At the PBE level, inverse Heusler Cr2CoAl(110) (6.1 Å slab) (remark: doubtful) shows a γ_surf of 2.50 J m-2.
According to LDA, Cs2SnPbBr6 (P4/mmm) (remark: doubtful: it includes the strain energy of another functional's geometry) has a CsPbBr3–CsSnBr3 mixing energy (Pm-3m endmembers as reference) of 0.977 meV/atom.
At the PBE level, ZnGeN2(10-10) (R-3m) (3.5 Å slab) shows a WF of 5.11 eV.
According to PBEsol, PdNiGeSi(010) (P2_1/m) (3.4 Å slab) has a WF of 4.64 eV.